First-principles data

| compound | symmetry | theory | frequency of the lowest Γ-point optical mode (negative values denote imaginary frequencies) [cm⁻¹] |
|---|---|---|---|
| chalcopyrite silver aluminium diselenide | - | DFT (PBEsol) | 25.92 |
| NbVZr₂Ti₄As₄ | Amm2 | MACE-MPA-0 (machine-learned potential) | 60.17 |